DFT results

Formula, Space group, System, Method, Remark, Result
rhombohedral BTO, -, N_i, r2SCAN with HSE06 band edges, a lower state may be missing; an unsure finite-size correction; the host's gap is unsure, (5+/3+) level relative to the valence band maximum 0.53 eV; (5+/3+) level's depth below the conduction band minimum 3.43 eV
GaAl3P4, P-43m, "Fe_Al, ordered alloy", r2SCAN with HSE06 band edges, less sure for a partly filled d or f shell; this method missed its lab check, (0/-) level relative to the valence band maximum 1.35 eV; (0/-) level's depth below the conduction band minimum 0.95 eV
Mg3CdTe4, P-43m, "O_Te, ordered alloy", r2SCAN+rVV10 with HSE06 band edges + a polaron self-interaction correction, "spin-orbit coupling matters here, and is left out; may be too deep; a charge may not be stable; the host's gap may be too narrow", (+/0) level relative to the valence band maximum 0.08 eV; (+/0) level's depth below the conduction band minimum 2.67 eV
ZnSe (zinc(II) selenide), -, Au_i, HSE06 + a hydrogenic model with r2SCAN's band mass, "a lower state may be missing; spin-orbit coupling matters here, and is left out; less sure for a partly filled d or f shell; the host's gap may be too narrow; this method missed its lab check", (+/0) level relative to the valence band maximum 2.40 eV; (+/0) level's depth below the conduction band minimum 0.02 eV
Ga7AlAs8, F-43m, "P_Ga, ordered compound, not a random alloy, Wyckoff site 4a, 4 × As at d_avg = 2.46 Å", r2SCAN with HSE06 band edges, "spin-orbit coupling matters here, and is left out", (2+/+) level relative to the valence band maximum 0.60 eV; (2+/+) level's depth below the conduction band minimum 0.89 eV; (+/0) level relative to the valence band maximum 0.97 eV; (+/0) level's depth below the conduction band minimum 0.52 eV
m-zirconium dioxide, -, "N_O-N_O associate, energetically preferred configuration in each charge state", r2SCAN meta-GGA, the spin is unsure; its two charges lie on unlike sites or axes; not checked against measurements, "(3+/2+) level relative to the valence band maximum 1.58 eV; pressure coefficient of ε(+3/+2) − EV 5 meV/GPa; d(EC − ET)/dp, +3/+2 level -5 meV/GPa"
zincblende SiGe, F-43m, "V_Si-H_i associate, atomically ordered alloy, net magnetization 0 μB/cell (q = +1), 1 μB/cell (q = 0)", HISS, this method missed its lab check, (+/0) level relative to the valence band maximum 0.24 eV; (+/0) level's depth below the conduction band minimum 1.12 eV
YAG (Y3Al5O12), Ia-3d, interstitial Ta, DD-RSH-CAM, "a lower state may be missing; spin-orbit coupling matters here, and is left out; less sure for a partly filled d or f shell; the host's gap may be too wide; this method missed its lab check", (+/0) level relative to the valence band maximum 6.86 eV; (+/0) level's depth below the conduction band minimum 1.22 eV; (0/-) level relative to the valence band maximum 7.57 eV; (0/-) level's depth below the conduction band minimum 0.51 eV
CO_S substitutional complex in monolayer 1T-SnS2 without substrate, -, -, rev-vdW-DF2, such values missed their lab check, (-/2-) level relative to the valence band maximum 2.17 eV; (-/2-) level's depth below the conduction band minimum -0.68 eV; ε(-1/-2) vs. vacuum -4.78 eV
rutile SnO2, P42/mnm, "Ni on Sn's site, in its lowest form at each charge", DD-r2SCAN, the spin is unsure; not checked against measurements, "(-/2-) level relative to the valence band maximum 2.55 eV; pressure coefficient of ε(-1/-2) − EV 35 meV/GPa; d(EC − ET)/dp, -1/-2 level 19 meV/GPa"
alpha-stannous oxide, -, "V_O, N↑ − N↓ equivalent to 0 μB at q = +2 and 1 μB at q = +1", HSE06 hybrid DFT, one charge is never the lowest (negative U), (2+/+) level relative to the valence band maximum 0.36 eV; (2+/+) level's depth below the conduction band minimum 0.30 eV
C, Fd-3m, "W on C's site, net spin 0 μB at charge -2 and 1 μB at charge -3", HISS, an unsure charge correction; this method missed its lab check, (2-/3-) level relative to the valence band maximum 5.57 eV; (2-/3-) level's depth below the conduction band minimum 0.45 eV
Ta3N5 (tantalum(V) nitride), Cmcm, "Se_N, 8f Wyckoff site, 3 Ta neighbours, mean distance 2.01 Å", HSE06 hybrid DFT, this method missed its lab check, (3+/+) level relative to the valence band maximum 1.06 eV; (3+/+) level's depth below the conduction band minimum 1.21 eV
Ni on W's site beside a vacancy of Se in free-standing monolayer 2H-WSe2, -, -, rev-vdW-DF2, such values missed their lab check, (-/2-) level relative to the valence band maximum 2.10 eV; (-/2-) level's depth below the conduction band minimum -0.50 eV; ε(-1/-2) vs. vacuum -3.21 eV
sapphire (aluminum oxide), -, "Hf_Al-Y_Al associate, energetically preferred configuration in each charge state", DD-r2SCAN, its two charges lie on unlike sites or axes; not checked against measurements, "(0/-) level relative to the valence band maximum 8.85 eV; pressure coefficient of ε(0/-1) − EV 21 meV/GPa; d(EC − ET)/dp, 0/-1 level 29 meV/GPa"
ZnO (zinc(II) oxide), -, "N_O-S_O associate, energetically preferred configuration in each charge state", DD-r2SCAN, its two charges lie on unlike sites or axes; not checked against measurements, "(+/0) level relative to the valence band maximum 1.15 eV; pressure coefficient of ε(+1/0) − EV -10 meV/GPa; d(EC − ET)/dp, +1/0 level 25 meV/GPa"
substitutional Y on the B site (Y_B) in freestanding monolayer h-BN, -, -, r2SCAN+rVV10, the electrons may not be bound; such values missed their lab check, (0/-) level relative to the valence band maximum 4.20 eV; ε(0/-1) vs. vacuum -1.84 eV
"single Ir interstitial in amorphous SiOₓ, x = 1.75", -, "energetically preferred site of each cell, arithmetic mean over cells", r2SCAN+rVV10 on r2SCAN geometries, "not checked against measurements; the glass is a bond-switching model; a charge between them is left out, as it didn't stay on the guest; inside a band", (3+/+) level relative to the valence band maximum -0.14 eV
an extra Pd atom in hydrogenated amorphous silicon carbonitride (SiCN:H) with 39% H, -, mean over cells' lowest sites, r2SCAN+rVV10 on r2SCAN geometries, not checked against measurements; the glass is a bond-switching model, (2+/0) level relative to the valence band maximum 0.37 eV; (0/-) level relative to the valence band maximum 3.22 eV
rocksalt lead(II) selenide, Fm-3m, Bi_Pb, HSE06 + a hydrogenic model with r2SCAN's band mass, "spin-orbit coupling matters here, and is left out; this method missed its lab check", (+/0) level relative to the valence band maximum 0.72 eV; (+/0) level's depth below the conduction band minimum 0.00 eV
InAlP2, P-4m2, Na_In, r2SCAN with HSE06 band edges, -, (-/2-) level relative to the valence band maximum 0.98 eV; (-/2-) level's depth below the conduction band minimum 1.29 eV
beta-gallium(III) oxide, C2/m, "Se_O, 4-fold Ga-coordinated O site, mean distance 2.01 Å, total magnetic moment 0 μB for q = +4 and 1 μB for q = +3, metastable configuration for q = +3", DD-r2SCAN, it has rearranged away from the named sites; one charge is never the lowest (negative U); an unsure charge correction, (4+/3+) level relative to the valence band maximum 2.93 eV; (4+/3+) level's depth below the conduction band minimum 2.61 eV
beta-silicon nitride, P63/m, "H_i-H_i associate, net magnetization 1 μB (q = -1), 0 μB (q = -2), metastable geometry for q = -2", HSE06 hybrid DFT, one charge is never the lowest (negative U); the pair isn't bound at some charges, (-/2-) level relative to the valence band maximum 5.36 eV; (-/2-) level's depth below the conduction band minimum 0.41 eV
HfZrO4 (HZO), Pc, "S_O, O site, CN = 2 Hf + 2 Zr, ⟨d⟩ = 2.19 Å, M = 1 μB (q = +5) and 0 μB (q = +4), metastable geometry for q = +4", r2SCAN meta-GGA, it has rearranged away from the named sites; one charge is never the lowest (negative U); an unsure charge correction; a lower structure may be missing; this method missed its lab check, (5+/4+) level relative to the valence band maximum 0.35 eV; (5+/4+) level's depth below the conduction band minimum 4.11 eV